DFT results

At the DFT-PBEsol level, Ti5Ta (P-62m) (uniaxial strain ε = -1.2% along [0001]) shows a density of states within about 0.2 eV of the Fermi level of 1.485 states/eV per atom, an energy relative to the unstrained cell of 1.428 meV/atom and a uniaxial stress, positive in tension of -1.923 GPa.

At the DFT-PBEsol level, ZnMoO3 (R3c) shows a density of states within about 0.2 eV of the Fermi level of 0.536 states/eV per atom, a shear modulus (Hill average) of 72.80 GPa, a Young's modulus (Hill average) of 195.6 GPa, an elastic constant C11 of 394.1 GPa, an elastic constant C12 of 208.7 GPa and an elastic constant C13 of 184.2 GPa.

According to DFT-PBEsol, Te (Pm-3m) (at 3 GPa) has a density of states within about 0.2 eV of the Fermi level of 0.515 states/eV per atom and a mean Fermi velocity of 16.76 10⁵ m/s.

At the DFT-PBEsol level, Pt5NiPdSi2 (I-4m2) shows a density of states within about 0.2 eV of the Fermi level of 0.669 states/eV per atom.

According to DFT-r2SCAN, SrAu2Sn2 (P4/nmm) (in the unit cell of SrAu2Zn2) (remark: doubtful) has a density of states within about 0.2 eV of the Fermi level of 0.372 states/eV per atom.

At the DFT-PBEsol level, FeMnSe3 (P21/m) shows a density of states within about 0.2 eV of the Fermi level of 0.815 states/eV per atom, a spin polarisation near the Fermi level of -47.66 % and a largest spin moment on one atom of 2.498 μB.

According to OFR2, Pd2Au2Sn (P3m1) has a density of states within about 0.2 eV of the Fermi level of 0.397 states/eV per atom.

According to DFT-r2SCAN, Ag2Al (Cmmm) (+1% uniaxial strain along [010]) has a density of states within about 0.2 eV of the Fermi level of 0.238 states/eV per atom, an energy relative to the unstrained cell of 0.402 meV/atom and a uniaxial stress, positive in tension of 0.370 GPa.

According to DFT (LDA), Cs3O4F (I4/mmm) (at 2 GPa) has a density of states within about 0.2 eV of the Fermi level of 1.359 states/eV per atom.

According to DFT-PBEsol, Sc5Ag4Al (P4/mmm) has a density of states within about 0.2 eV of the Fermi level of 0.769 states/eV per atom.

At the PBEsol+SOC level, Cr2Fe (Fmmm) shows a density of states within about 0.2 eV of the Fermi level of 0.908 states/eV per atom, a largest spin moment on one atom of 1.818 μB and a largest orbital moment on one atom, in size of 0.040 μB.

At the DFT-r2SCAN level, Ta2Co (I4/mcm) (uniaxial strain ε = -1.5% along [110]) (remark: doubtful: the average over energy may be far from the value at the Fermi level itself, and can even change the other way) shows a density of states within about 0.2 eV of the Fermi level of 0.827 states/eV per atom.